We ran PBEsol on Zn diffusion in the Ir bulk (remark: the same calculation in r2SCAN missed its lab check) and found that its substitutional zinc energy relative to the most stable zinc state there is 0.00 eV and its energy of the Zn–vacancy pair on the Ir lattice sites above the Zn ground-state configuration there is 1.88 eV.
When a surface Ge atom (bonded to 3 Ge, and to N of the adsorbate; 0.5 Å below the adsorbate-free surface's top heavy atom; one of 2 alike) beside the adsorbed product of the step Zr(NMe2)4 → Zr(NMe2)3* + NMe2* on bare Ge(100), with buckled dimers (p(2×2)) (coverage 0.78 per nm²) is calculated with HSE06 ΔSCF on r2SCAN+rVV10 geometries (remark: its lab check passed, but had no case like this; a 3p hole stands in for the 3d one; the product may have lower forms), the Ge 3d5/2 core ionization energy (relative to the vacuum level of the surface with no adsorbate, calibrated using one experimental peak) is 33.97 eV and the Ge 3d5/2 chemical shift referenced to the substrate's own Ge 3d5/2 line is 0.15 eV.
We ran DD-r2SCAN on C on Si's site next to F on C's site in 4H-SiC [P63mc] (on the hexagonal site of Si and the quasi-cubic site of C, net spin 0 μB at charge +1 and 1 μB at charge 0) (remark: may be a broken-symmetry spin state; the carrier changes its orbital on the way; one vibration describes it poorly; from an extrapolated curve; such barriers missed their lab check, and real ones can be far lower) and found that its classical h⁺ capture barrier (CCD curve crossing, q<sub>initial</sub> = 0) is 0.57 eV.
We ran r2SCAN on Ni on Zr's site in monoclinic ZrO2 [P21/c] (net spin 2 μB at charge 0 and 1 μB at charge -1) (remark: the same atoms are lower as another defect; the spin is unsure; from an extrapolated curve; such values missed their lab check) and found that its Franck–Condon energy E<sub>FC</sub> in final charge state 0, from the ground-state geometry of initial charge state -1 is 0.84 eV and its HR factor, q = 0, starting at the q = -1 geometry is 21.
When Zn on La's site in hexagonal La2O3 [P-3m1] (charge -2, spin 1/2, about Cs symmetry, nucleus: O with 1 Zn at 2.14 Å and 3 La at 2.40 to 2.43 Å, 2.14 Å from the atom with the most spin, mean of 3 alike) is calculated with r2SCAN on HSE06 geometries (remark: this charge is never the stable one), the electric quadrupole interaction constant eQV_zz/h of O-17 is -2.55 MHz and the atomic spin population (Voronoi partitioning) is 0.050 electrons.
When HCOOH(ads) → CHOH(ads) + O(ads) on acetylacetonate-covered Rh(111) (1.9 ligands/nm²) (1.57 nm² cell, acac: acetylacetonate) is calculated with r2SCAN+rVV10//rev-vdW-DF2 (remark: not checked against measurements; the slab's lower magnetic state isn't used), the reaction energy with each species adsorbed separately is 0.12 eV.
When Ir_Si defect 4.5 Å beneath the Mo/Si-terminated tetragonal MoSi<sub>2</sub>(110) surface is calculated with r2SCAN+rVV10 on rescaled rev-vdW-DF2 geometries (remark: the same calculation in rev-vdW-DF2 missed its lab check on pure metals), the substitution energy of Ir for Si relative to bulk Ir and bulk Si is 3.12 eV.
We ran HSE06 on r2SCAN geometries on an O atom (bonded to 3 Ga; to 4 Ga without the defect; 2.87 Å from the defect) at an O vacancy with one H 2.9 Å away (charge -1; as H on metal; the missing O was bonded to 3 Ga; the metals nearest to the vacant site are Ga at 1.3 Å, Ga at 1.6 Å, Ga at 2.6 Å, Ga at 3.5 Å and Ga at 3.5 Å) in Ga<sub>2</sub>O<sub>3</sub> (amorphous) (remark: such values missed their lab check; a learned potential made the glass; metals trap two of the electrons) and found that its electric quadrupole coupling constant C_Q of the O-17 nucleus is 5.02 MHz.
We ran RPBE//rev-vdW-DF2 on the reaction CH3OH* → CH3* + OH* on Ru(0001) precovered with 1.3 dmbd per nm² (1.59 nm² cell, dmbd: 2,3-dimethylbutadiene) (remark: only an estimate, as no saddle converged; the clean surface's cell may differ in width) and found that its change in transition-state energy from the clean surface, with both energies relative to the gas is -0.20 eV.
When the reaction OH* + EtOH → OEt* + H2O (surface group's replacement) on a-InGaZnO<sub>4</sub> surface with an areal OH density of 6.9 × 10¹⁴ cm⁻² (A<sub>cell</sub> = 1.16 nm²) is calculated with transition-state theory on rev-vdW-DF2//r2SCAN+rVV10 (remark: not checked against measurements; one patch of a glass that a learned potential made; the barrier may be largely the molecule's release from another site; the products lie above the transition state), the log10 of the gas-surface reaction rate per available site (s⁻¹) at a reactant partial pressure of 1 Torr and 100 °C is 4.3, the log10 of the gas-surface reaction rate per available site (s⁻¹) at a reactant partial pressure of 1 Torr and 200 °C is 3.4, the log10 of the gas-surface reaction rate per available site (s⁻¹) at a reactant partial pressure of 1 Torr and 300 °C is 2.8, the log10 of the gas-surface reaction rate per available site (s⁻¹) at a reactant partial pressure of 1 Torr and 400 °C is 2.4, the log10 k for the surface reaction of the adsorbed reactant (k in s⁻¹, 100 °C) is 5.8 and the log10 k for the surface reaction of the adsorbed reactant (k in s⁻¹, 200 °C) is 7.3.
We ran rev-vdW-DF2 on Ni(CH<sub>2</sub>CHCH) adsorbate on NiAl(100), Al-terminated and found that its net charge of the adsorbed species by Bader analysis is -2.43 e, its ΔΦ (after minus before adsorption) at one adsorbate per 1.0 nm² is -0.13 eV and its highest harmonic vibrational frequency of the adsorbate is 3035 cm^-1.
We ran HSE06 ΔSCF on r2SCAN geometries on a Zn atom (neighbours O at 1.93, 1.96 and 2.03 Å; H at 1.60 Å; nearest metal Zn at 2.91 Å; 1.6 Å from the defect) at an O vacancy holding two H (charge 0; as two H on metals; the missing O was bonded to 4 Zn; nearest metals Zn at 1.6 Å, Zn at 1.8 Å, Zn at 2.3 Å, Zn at 2.6 Å and Zn at 3.4 Å) in amorphous Ga-Zn oxide (Ga:Zn = 1:2) (remark: not checked against measurements; a learned potential made the glass) and found that its Zn 2p XPS binding energy shift vs. the mean over Zn atoms in the defect-free film is 0.15 eV.
When C at a vacancy trap on the Ni sublattice of nickel monosilicide [Pnma, orthorhombic] (carbon with 4 Si and 1 Ni in its coordination shell) is calculated with r2SCAN+rVV10 on rescaled r2SCAN geometries (remark: not checked against measurements), the vacancy trapping energy of interstitial carbon neglecting zero-point energy (positive when trapping is favorable) is 1.90 eV and the E<sub>b</sub>(C–vacancy) for interstitial C (positive = bound, incl. r²SCAN ZPE) is 1.91 eV.
When the reaction Si-OH + HBr → Si-Br + H2O of one molecule with one Si-OH bond in amorphous SiO<sub>2</sub> network averaging 1/6 OH group per Si atom (model stoichiometry Si<sub>36</sub>O<sub>75</sub>H<sub>6</sub>) (3-bond average, typical sites) is calculated with rev-vdW-DF2 on r2SCAN+rVV10 geometries (remark: the same calculation in r2SCAN+rVV10 missed its lab check on reaction energies; the glass is a bond-switching model; at some sites it includes a lasting rearrangement of the glass), the ΔE<sub>rxn</sub> (vs. free molecule + empty glass, by-product removed to the gas phase, negative = favourable) is 0.53 eV.
We ran r2SCAN on HfO<sub>2</sub> (polar orthorhombic Pca2₁) doped with Gd on 6.25% of the cation sublattice and charge-balanced by vacancies on 1.56% of O sites ((111) film, -3% biaxial strain, Hf<sub>30</sub>Gd<sub>2</sub>O<sub>63</sub> SQS cell, homogeneous polarization switching via Pbcm with O crossing the cation planes) (remark: the same calculation in r2SCAN+rVV10 missed its lab check; real films switch at far lower fields) and found that its E<sub>c</sub> (intrinsic, max. path slope, forward) is 15.7 MV/cm and its intrinsic coercive field for backward switching, from the steepest slope of the energy path is 16.2 MV/cm.
We ran PBE0-D3(BJ)/SMD//B3LYP-D4 on the aqueous cleavage of the Si-Si bond of SiF2-Si on an edge of a ten-atom cage cut from silicon and capped with H, as on a (100) face (a cluster model of silicon) by acid hydrolysis with H3O⁺ (3 extra explicit H2O, [etchant] = 1 M, associative alternative to the lowest pathway found) (remark: this method missed its lab check; rough, as a constrained structure stands in for a saddle; probably too high, as the hydronium must stay beside the bond) and found that its Δ‡G at 25 °C (greatest increase from the reactants or any preceding local minimum) is 138.7 kJ/mol.